First-principles data

Within HSE03, Cr2FeS4 (space group C2/m) is found to have a computed band gap of 0.00 eV.
Within BLYP, InPd2Y (space group Fm-3m) is found to have an energy of formation of -0.82 eV per atom.
Within LDA, ordered Rb2Se0.5Te0.5 (space group R-3m) (remark: doubtful: it includes the strain energy of another functional's geometry) is found to have an energy of formation of -1.04 eV per atom.
Within r²SCAN, Rh2AgIn3 (space group P4/mmm) is found to have an energy of formation of -0.32 eV per atom.
BaIrO6Si (space group P312) (+1% uniaxial strain along [11-20]) was studied in r2SCAN+rVV10, where its density of states within about 0.2 eV of the Fermi level equals 0.204 states/eV per atom, its spin polarisation near the Fermi level equals 62.59 %, its largest spin moment on one atom equals 1.251 μB, its energy relative to the unstrained cell equals 0.675 meV/atom and its uniaxial stress, positive in tension equals 1.554 GPa.
Within MACE-MPA-0 (machine-learned potential), B4NiW3 (space group Cm) (+3.6% shear strain between [100] and [010]) (remark: without LO-TO splitting) is found to have a top optical phonon of 576 cm⁻¹.
GaSb4As5 (space group Cm) was studied in HSE06, where its computed smallest direct gap equals 1.530 eV.
Pd2Ta (space group Immm) (+1.2% biaxial strain in the (001) plane) was studied in optPBE-vdW (remark: doubtful: the average over energy may be far from the value at the Fermi level itself, and can even change the other way), where its density of states within about 0.2 eV of the Fermi level equals 0.617 states/eV per atom.